Calculated properties

## YLuBi₂O₈ in C2, 1 + 1 superlattice
HSE06 results
mean distance from Lu to its 8 nearest neighbours: 2.343 Å
mean distance from Y to its 8 nearest neighbours: 2.363 Å